formula; symmetry; case; theory; result; experimental value
gamma-LiAlSiO4; -; -; r²SCAN; ΔHf -3.0 eV per atom; LiAlSiO4 (eucryptite): formation enthalpy = -507.1 kcal/mol (298 K)
Cs1 In1 Te2; I4/mcm; -; r²SCAN+rVV10; "pressure coefficient of the mean refractive index 63.93 10⁻³ per GPa; highest photoelastic stress coefficient 74.4 per TPa; maximum acousto-optic figure of merit M2 for longitudinal waves 170.28 10⁻¹⁵ s³/kg; maximum Brillouin figure of merit n⁷p²/(ρv) 1644.1 10⁻⁹ m² s/kg"; -
Bi1 I1 Te1; Pnma; -; r²SCAN+rVV10; "ρ_calc 6.92 g/cm³; ΔE vs. competing phases 34 meV/atom; atomization energy per atom 2.54 eV per atom"; Bi1 I1 Te1 (P3m1): density = 6.91 g/cm³ (experimental density)
O3 Ra1 Se1; Pm-3m; -; r²SCAN+rVV10; net magnetization 0.0 μB/atom; -
Li3 Pb2; I4/mmm; -; r²SCAN; cell volume per atom 21 Å³ per atom; -
P5 S1; Imm2; -; r²SCAN; cell volume per atom 25 Å³ per atom; -
URh6Si4; P-6m2; -; r²SCAN; ΔHf -1.0 eV per atom; -
Hf3 Si2; P4/mbm; -; linear response in PBEsol; electron-phonon coupling strength 0.38; -
Na2PdSb2; Cmcm; -; r²SCAN+rVV10; net magnetization 0.0 μB/atom; -
K1 Na1 O3 Ti1; C2/c; -; HSE06, of the electrons alone, at long wavelengths; "birefringence 0.199; n 1.718"; -
Ba1 Br3 Cl1 Pb1; Pmc2_1; -; r²SCAN; net magnetization 0.0 μB/atom; -
Ag1 Te2; P-3m1; -; r²SCAN+rVV10, from the Fermi surface; average plasma frequency 6.96 eV; -
I1 N1 Zr1; P2_1/c; temperature: 300; r²SCAN+rVV10; "proportion of heat-carrying phonon scattering due to four-phonon interactions in an r2SCAN BTE calculation at room temperature 10 %; Λ at κ_cum/κL = 0.5 (r2SCAN phonon BTE, 300 K) 16.7 nm"; -
Mg1 Pb2 Te4 Zn1; P3m1; -; HSE06; calculated VBM–CBM gap 1.6 eV; -
B6 Ce1 Co6 Ni6; R-3m; -; GGA-PBEsol; "PBEsol orientation-averaged coefficient of linear thermal expansion α at room temperature in the full quasiharmonic approximation 8.0 ppm/K; PBEsol share of the thermal expansion from γ > 0 modes offset by γ < 0 modes at room temperature 0.0 %"; -
MgCN2; R-3m; -; r²SCAN; "ρ_calc 2.46 g/cm³; ΔE vs. competing phases -317 meV/atom; atomization energy per atom 5.48 eV per atom"; -
cubic CaSiO3 perovskite; Pm-3m; -; HSE06; ΔHf -2.9 eV per atom; CaSiO3 (pseudo-wollastonite): formation enthalpy = -376.6 kcal/mol (298 K)
Mg2ZnTe; Fm-3m; -; r²SCAN+rVV10, for the best-conducting or the mean polarisation; energy of the lowest-lying plasmon mode for the most conducting or the mean polarization 14.34 eV; -
BaB4O7; Ama2; -; r²SCAN; net magnetization 0.0 μB/atom; -
Ni1 Pt5 Zr2; P4/mmm; -; r²SCAN; resistivity ρ at 300 K 15 micro-ohm cm; -
Na4LuO2F3; R-3m; -; r²SCAN; cell volume per atom 13 Å³ per atom; -
Al1 N2 Sc1; R-3m; -; HSE06; calculated VBM–CBM gap 1.9 eV; -
As1 Ga3 O12 P2; I-4; -; G0W0 with spin-orbit coupling; calculated VBM–CBM gap 8.0 eV; -
B1 O3 Rh1; R-3c; temperature: 300; Boltzmann equation in r²SCAN; "Tr(κL)/3 (r2SCAN, T = 300 K) 62.9 W/m-K; lowest principal lattice thermal conductivity at room temperature from the phonon Boltzmann equation with r2SCAN force constants 59.04 W/m-K; κL anisotropy (max/min) at room temperature from the r²SCAN phonon BTE 1.10; r2SCAN Boltzmann-equation mean phonon linewidth relative to frequency at room temperature 0.6 %; coherence fraction κC/(κP + κC) at room temperature from r2SCAN BTE calculations 0.0 %"; -
antiperovskite Sm3SnC; -; -; GGA-PBEsol; cell volume per atom 24 Å³ per atom; -
Bi4 Rh7 S4; C2/m; -; r²SCAN; net magnetization 0.0 μB/atom; -
In1 Se1 Te1 Y1; R3m; -; r²SCAN+rVV10; "maximum eigenvalue of the hole effective-mass tensor 0.30 m₀; separation ΔE between the top valence band and the next lower band at the hole band edge 1.47 eV; minimum energy separation to the next conduction band for states near the CBM 0.36 eV; minimum VB1–VB2 splitting over states near the VBM 1.37 eV; n-type Fermi surface complexity factor Nv*K* 6.0"; -
Cu2 Li1 Na1 Te2; R3m; -; HSE06; "calculated Eg^dir 1.65 eV; ρ_calc 5.25 g/cm³"; -
RbTh2(PO4)3; R-3c; -; r²SCAN; cell volume per atom 18 Å³ per atom; -
Co1 Li1 Si1; P4/nmm; -; PBEsol with the coupling to phonons; Sommerfeld constant γ 2.15 mJ/(mol K²); -
Ag5 Yb1; P6/mmm; -; r²SCAN; cell volume per atom 21 Å³ per atom; -
Sc2 Te3 Y1; P6_3/mmc; -; r²SCAN, from the optical spectrum; intraband plasma frequency 3.26 eV; -